{"compound": "SnHgNP", "space_group": "No. 156", "system": "(11-20) face, 3.9 Å thin film", "method": "PBE", "electron affinity χ [eV]": 3.88}
{"compound": "hcp zirconium", "system": "(11-20) face, 9.7 Å thin film", "experiment": "Zr (P63/mmc): work function 3.9 eV (thermionic emission)", "method": "PBE", "work function [eV]": 3.12}